DFT results

ZnBeTe2 (Pmn21) by PBEsol => B0 55 GPa
ReSc6O12 (R-3), (10-11) facet, 11.7 Å thick layer by vdW-DF-cx => CBM depth below vacuum 4.28 eV
GaPd4Ba2Sb3 (P-4m2) by r2SCAN+SOC => average DOS within approximately ±0.4 eV of the Fermi level 0.523 states/eV per atom
wolframite-type gallium niobate, (0 1 0) facet, 16.7 Å thick layer by HISS+SOC => calculated minimum direct band gap 5.345 eV